With r2SCAN meta-GGA, we obtain for C diffusion along the coincidence interface of Mo(110) with N-terminated wurtzite AlN(000-1) (6:5 lattice match, 19.5° rotation, strains of 1.4% and -0.6% in AlN) (remark: this method missed its lab check; an idealized interface; some host atoms leave their sites in the lowest form) an interstitial C migration energy along [-111] of 1.88 eV and an interstitial C migration energy along [1-12] of 1.88 eV.
Calculations on a Li–N defect pair (Liᵢ–N_{O}) in OZn (charge +1, spin 1/2, about Cs symmetry, nucleus: O with 4 Zn at 1.93 to 2.00 Å, 3.14 Å from the atom with the most spin) with HSE06 hybrid DFT yield a ¹⁷O A_iso of -11.7 MHz, an anisotropic ¹⁷O hyperfine coupling constant b (A∥ = a + 2b) of -6.56 MHz, a CQ(¹⁷O) of 0.34 MHz, a η of 0.81, a Voronoi atomic spin population ρ of 0.036 electrons and an atomic s spin population ρs (PAW sphere) of 0.002 electrons.
With HSE06 hybrid DFT, we obtain for B on Mg's site next to Ti on Mg's site in MgO in Fm-3m (charge +1, spin 1, about C1 symmetry, nucleus: O with 5 Mg at 2.09 to 2.13 Å and 1 Ti at 2.13 Å, 2.13 Å from the atom with the most spin) a ¹⁷O A_iso of 0.62 MHz, an anisotropic ¹⁷O hyperfine coupling constant b (A∥ = a + 2b) of -2.25 MHz, a CQ(¹⁷O) of 0.53 MHz, a η of 0.12, a Voronoi atomic spin population ρ of 0.036 electrons and a Np↑ − Np↓ in the atom's PAW sphere of 0.007 electrons.
Calculations on the reaction SiHI2* → SiI2* + H* on Si-terminated Mo3Si(110) precovered with 14.8 F per nm² (1.35 nm² cell) with rev-vdW-DF2 (remark: this method missed its lab check on clean surfaces' barriers; the layer has a lower arrangement that the search missed; the surface itself rearranges; the layer rearranges into a higher form than its reference, and a lower one may exist; may include a further rebuilding of the surface) yield a transition-state destabilisation relative to the clean surface, both energies referenced to the gas (positive = less stable) of 1.68 eV.
Calculations on a Cl atom (in Cl4Ta; bonded to Ta; accepting an H bond from O; one of 4 alike) of the adsorbed product of the step O-H* + TaCl5 → O-TaCl4* + HCl on amorphous Ta₂O₅ bearing 4.7 OH groups per square nanometer (surface concentration Γ = 0.79 nm⁻²) with r2SCAN ΔSCF on r2SCAN+rVV10 geometries (remark: not checked against measurements; one small patch, and a learned potential made the glass; the surface is metastable, as it has a lower form; the product may have lower forms) yield a core-level Cl 2p3/2 binding-energy shift relative to Cl bonded to Ta in gaseous TaCl₅, a mean over 5 such atoms of -2.30 eV, an initial-state contribution to the Cl 2p3/2 core-level shift relative to Cl bonded to Ta in gaseous TaCl₅, a mean over 5 such atoms of -1.47 eV and a chlorine 2p3/2 shift, final-state (screening) part, relative to Cl bonded to Ta in gaseous TaCl₅, averaged over 5 such atoms of -0.83 eV.
Calculations on substitutional Ag on the Ga site in GaN (charge -1, spin 1/2, about C3v symmetry, nucleus: N with 4 Ga at 1.94 to 1.96 Å, 3.04 Å from the atom with the most spin, mean of 3 alike) with HSE06 hybrid DFT yield a ¹⁴N isotropic hyperfine coupling constant of 2.99 MHz, a dipolar hyperfine coupling T of ¹⁴N (A∥ = A_iso + 2T) of 1.12 MHz, a ¹⁴N nuclear quadrupole coupling constant of 0.08 MHz, a Voronoi atomic spin population ρ of 0.019 electrons, an atomic s spin population ρs (PAW sphere) of 0.001 electrons and a Np↑ − Np↓ in the atom's PAW sphere of 0.014 electrons.
With r2SCAN-D4//ωB97X-D3(BJ), we obtain for the gas-phase dissociative ionization e⁻ + PdH(hfac) → PdH + hfac⁺ (rearranged) + 2 e⁻ (hfac: hexafluoroacetylacetonato) (remark: not checked against measurements) a reaction threshold energy from thermochemistry at 0 K of 13.12 eV.
With r2SCAN+rVV10//rev-vdW-DF2, we obtain for the reaction Ti(N(CH3)2)2(NH3)(Cp)* → Ti(HN(CH3)2)(N(CH3)2)(NH2)(Cp)* on N/Ti-terminated TiN(100) (remark: the same calculation in rev-vdW-DF2 missed its lab check; only an estimate, as no saddle converged; further bonds break past the saddle) a forward activation barrier from the adsorbed reactant of 1.13 eV.
With rev-vdW-DF2, we obtain for SiH2I adsorbed on Si-terminated MnP-type RhSi(011) (axes b < a < c) precovered with 4.4 PF3 per nm² (lateral cell area: 1.58 nm²) a total net Bader charge summed over the adsorbate atoms of -0.05 e, an adsorption-induced work function change of -0.07 eV and a wavenumber of the stiffest harmonic adsorbate mode of 2078 cm⁻¹.
With HSE06 hybrid DFT, we obtain for substitutional C on the O site in alpha-NbO₂ (16f Wyckoff site, 3 Nb neighbours, mean distance 2.04 Å) (remark: a further charge may be stable; a lower state may be missing) a highest stable charge state of 0.00 e and a lowest thermodynamically stable charge state of -2 e.
Calculations on aqueous acid attack by H₃O⁺ on cluster-modeled GeO₂ (Ge(OGeH₃)(OH)₂-OGeH₃) with hydrolytic Ge-O bond rupture (microsolvated by 3 extra waters, 1 mol/L etchant, associative route) with r2SCAN-D4/SMD//B3LYP-D4 (remark: this method missed its lab check; probably too high, as the hydronium must stay beside the bond) yield an activation free energy at 25 °C (largest rise from the reactants or any earlier minimum) of 41.6 kJ mol⁻¹ and a decadic logarithm of the Eyring–Polanyi rate per bond in s⁻¹ at 25 °C with etchant at 1 mol dm⁻³ of 5.5.
Calculations on the reactant complex of the gas-phase abstraction Ir(Me-amd)(CO)2 + NH2 → Ir(CH3NC(CH3)NCH2)(CO)2 + NH3 (doublet; Me-amd: N,N'-dimethylacetamidinate) with PBE0-D3(BJ)//ωB97X-D3(BJ) (remark: not checked against measurements) yield an enthalpy at 298 K with respect to the infinitely separated reactants of -40.7 kJ mol⁻¹.